Task: estimate the HSE06 ΔSCF on r2SCAN geometries result for an In atom (neighbours O at 2.03, 2.10, 2.10, 2.20 and 2.34 Å; nearest metal Ga at 3.19 Å; 2.36 Å from the defect) at an O vacancy (charge +2; the missing O was bonded to 2 In and 2 Ga; nearest metals Ga at 2.2 Å, Ga at 2.3 Å, In at 2.3 Å, In at 2.4 Å and Ga at 3.6 Å) in amorphous In-Ga mixed oxide with a molar In-to-Ga ratio of 3:1 (remark: not checked against measurements; a learned potential made the glass; without the cell's charged background, about 0.2 eV higher per unit of positive charge).
Answer: core-level In 3d binding-energy shift (relative to its element's mean in the defect-free film) 0.49 eV

Task: estimate the HSE06 ΔSCF on r2SCAN geometries result for a metal with a share of the trapped electrons at an O vacancy (charge 0) in amorphous In-Ga mixed oxide with a molar In-to-Ga ratio of 2:1 (remark: not checked against measurements; a learned potential made the glass; some sites may ionize in a larger cell; some sites aren't minima in HSE06; some sites include a lasting rearrangement of the glass).
Answer: core-level In 3d binding-energy shift (relative to its element's mean in the defect-free film, mean over the 19 sites where it's bonded to 5 O) -0.39 eV

Q: What does HSE06 ΔSCF on r2SCAN geometries give for an In atom (with a share of the trapped electrons; neighbours O at 2.04, 2.07, 2.09 and 2.12 Å; nearest metal In at 3.14 Å; 5.09 Å from the defect) at interstitial H (charge -1; as a hydroxyl; nearest metals In at 2.5 Å, In at 2.7 Å, In at 2.9 Å, In at 2.9 Å and In at 3.1 Å) in In$_2$O$_3$ in the amorphous phase (remark: not checked against measurements; a learned potential made the glass; the structure isn't a minimum in HSE06; it may ionize in a larger cell; metals trap two of the electrons, and in HSE06 such forms are almost never as stable as charge +1; without the cell's charged background, about 0.2 eV higher per unit of positive charge)?
A: The core-level In 3d binding-energy shift (relative to its element's mean in the defect-free film) is -0.55 eV.

Task: estimate the LAK ΔSCF on r2SCAN geometries result for an In atom (neighbours O at 2.07, 2.07, 2.10 and 2.19 Å; H at 1.90 Å; nearest metal Ga at 3.29 Å; 1.9 Å from the defect) at an O vacancy holding two H (charge 0; as two H on metals; the missing O was bonded to 3 In and 1 Ga; nearest metals In at 1.9 Å, In at 2.1 Å, Ga at 2.4 Å, In at 2.5 Å and In at 3.9 Å) in amorphous In-Ga oxide (In:Ga = 1:1) (remark: not checked against measurements; a learned potential made the glass).
Answer: core-level In 3d binding-energy shift (relative to its element's mean in the defect-free film) 0.07 eV

Task: estimate the LAK ΔSCF on r2SCAN geometries result for an In atom (neighbours O at 2.04, 2.05, 2.15, 2.31 and 2.34 Å; nearest metal In at 3.32 Å; 2.58 Å from the defect) at interstitial H (charge +1; as a hydroxyl; nearest metals In at 2.6 Å, In at 2.7 Å, In at 2.8 Å, In at 2.9 Å and In at 3.0 Å) in amorphous In-Zn oxide (In:Zn = 2:1) (remark: not checked against measurements; a learned potential made the glass; without the cell's charged background, about 0.2 eV higher per unit of positive charge).
Answer: core-level In 3d binding-energy shift (relative to its element's mean in the defect-free film) 0.43 eV